Calculated properties

[GGA-PBEsol] CuSiC in F-43m: mass per unit volume = 4.914 g cm⁻³, mean distance to the closest neighbouring atom = 2.249 Å, lattice constant a = 5.194 Å, mean Cu-site bond distance (CN = 8) = 2.249 Å
[optB88-vdW] NaYF2I2 in R3m: V/N = 26 A^3/atom
[MACE-MPA-0 (machine-learned potential)] MgNiO2 in P-3m1: bulk modulus B0 = 169 GPa
[vdW-DF-cx] ordered K0.5Na0.5AlTe2 in I422, +3% uniaxial strain along [001]: calculated minimum direct band gap = 1.484 eV
[SevenNet-0 (machine-learned potential)] ordered Ba0.5Sr0.5ZrS3 in P-6m2: formation energy = -1.7 eV atom⁻¹
[WC] Na2Mg3Te4 in P-43m: formation energy = -0.8 eV atom⁻¹
[GGA-PBEsol] ordered Ga0.5Al0.5P0.75Sb0.25 in Pm: hole effective mass (harmonic mean over directions) = 0.307 m_0
[optB88-vdW] Sr3ZrTi2O9 in P-3m1 (remark: doubtful: it includes the strain energy of another functional's geometry): formation energy = -3.5 eV atom⁻¹